DFT results

crystal; symmetry; system; method; result
hexagonal cesium nickel trifluoride; P63/mmc; neutral V(Cs), periodic cell with 30 atoms; PBEsol; "mean outward shift of the defect site's first shell of neighbours 0.049 Å; largest shift of a host atom 0.065 Å"
NbV3O8; C2/m; -; PBEsol; "density of states within about 0.4 eV of the Fermi level 0.517 states/eV per atom; spin polarisation near the Fermi level 83.06 %; largest spin moment on one atom 1.025 μB"
HfPbSi2O8; Cmm2; -; HSEsol; theoretical band gap 2.30 eV
Sc2AlN3; C2/m; (100) face, 4.6 Å thin film; PBE; work function 3.36 eV